Simulation summary

RPBE//r2SCAN+rVV10 predicts that the reaction In(CH3)2* → InCH3* + CH3(g) (desorption of a radical) at a surface As atom at the trench's edge on otherwise clean GaAs(001)-β2(2×4) (2.55 nm² cell) (remark: not checked against measurements; the surface rearranged as it relaxed) has a desorption energy (E_des) of 2.20 eV. r2SCAN predicts that a Zn atom (bonded to 4 O at 1.91 to 2.06 Å) (the higher in coupling of 2 such) in amorphous In-Zn oxide (In:Zn = 1:3) (defect-free, quenched sample 4) (remark: such values missed their lab check; a learned potential made the glass) has a ⁶⁷Zn quadrupole coupling C_Q (eQV_zz/h) of 18.2 MHz and an electric-field-gradient (EFG) asymmetry η of 0.73. a collision-limit estimate on r2SCAN-D4//PBE0-D3(BJ) gives the gas-phase reaction GeCl2(NMe2)2 → GeCl(NMe2)2 + Cl (remark: not checked against measurements) an upper limit of log10 k∞ (k∞ in s⁻¹) at 200 °C of -24.1, an upper limit of log10 k∞ (k∞ in s⁻¹) at 300 °C of -16.9 and an upper limit of log10 k∞ (k∞ in s⁻¹) at 400 °C of -11.7. PBEsol + non-self-consistent spin-orbit coupling on rescaled r2SCAN geometries predicts that an unsupported (100) film with a thickness of 2.41 nm, made of CoSi in P2_13, #198 (44-atomic-layer slab, Co/Si termination on both sides, each cleaved 0.87 Å above the next Co/Si layer, in-plane current along the more conductive <100> direction at 300 K) (remark: not checked against measurements; functionals differ widely on its moments) has a conductance per unit width in the ballistic limit of 6.27 G₀/nm, a ballistic conductance per unit cross-sectional area of 0.202 ×10¹⁵ S/m², a Sharvin conductance per unit area relative to the bulk value of 2.71 and a conductivity relative to bulk at the same constant relaxation time of 2.27. r2SCAN gives substitutional oxygen in Si (charge 0, C2v symmetry, atom: the defect's O, with 2 Si as neighbours) a Si-O-Si angle of 149 °. r2SCAN-D4//ωB97X-D3(BJ) predicts that the gas-phase electron-impact dissociative ionization e + CFI3 → CFI2⁺ + I + 2e has a thermodynamic threshold (T = 0 K) of 9.31 eV. PBEsol predicts that C:HfO2 in the non-polar Pbcn phase, 3.12% C on cation sites (fully relaxed, single Hf31CO64 SQS) (remark: not checked against measurements) has an energy difference from the polar Pca2_1 phase, E − E(Pca2_1) of 90.1 meV per formula unit. ωB97M-V//ωB97X-D3(BJ) predicts that the gas-phase dissociation ZnH(SMe)⁻ → Zn(SMe) + H⁻ (remark: not checked against measurements) has a fragmentation energy at 0 K of 2.69 eV. ωB97M-V/SMD//B3LYP-D4 gives TS1 for Si–O bond cleavage in Si(OSiH3)2(OH)-OSiH3 (SiO2 cluster model) by aqueous HF2⁻ (3 further explicit waters, etchant at 1 mol/L, associative path; at this point: Si-F forms and 2 H transfers) a Wiberg bond order (WBO) of the silicon–oxygen bond to the leaving group of 0.65, an IAO partial charge of the central Si of 1.90 e, a partial charge on the leaving oxygen from intrinsic atomic orbital analysis of -1.03 e and a WBI(Si–F, forming) of 0.18. r2SCAN with semicore states predicts that an In atom (bonded to 5 O at 2.00 to 2.25 Å) in amorphous In-Ga-Zn oxide (In:Ga:Zn = 4:1:1) (defect-free, quenched sample 3) (remark: such values missed their lab check, which had only other elements; a learned potential made the glass; the sign means little, as η is near 1) has a ¹¹⁵In nuclear quadrupole coupling constant (C_Q) of -155 MHz. r2SCAN+rVV10 predicts that an initially bare α-Al2O3(0001) slab carrying 0.7 adsorbed HCl per nm² (simulation cell with a 1.37 nm² cross-section parallel to the surface) has a vacuum level shift relative to the unmodified surface, referenced to the electrostatic potential deep in the slab of 0.66 eV. transition-state theory on optB88-vdW//r2SCAN+rVV10 predicts that the reaction RuCp2 → C10H9Ru* + H* (by C-H scission; RuCp2 = bis(cyclopentadienyl)ruthenium) at a full inhibitor layer of aniline (bound by aniline → C6H6N* + ½ H2; 1.9 per nm²) on clean Ru(0001) surface (cell footprint 1.57 nm², gas pressure set to 10 Pa) (remark: not checked against measurements; assumes that the H is carried off; with estimated vibrations) has a log10(r_net / s⁻¹) per site at 150 °C, competing reactions neglected of 4.2, a log10(r_net / s⁻¹) per site at 250 °C, competing reactions neglected of 3.8 and a log10(r_net / s⁻¹) per site at 350 °C, competing reactions neglected of 3.3.